Computed values

With DFT-r2SCAN, we obtain for Ir$_{2}$MnSn (space group I4/mmm, no. 139) a largest atomic moment of 3.92 μB, a magnetisation of 0.00 T, a size of the spin polarisation at Fermi level of 0.00 % and a lead of parallel spins over the best other order of -56 meV per magnetic atom.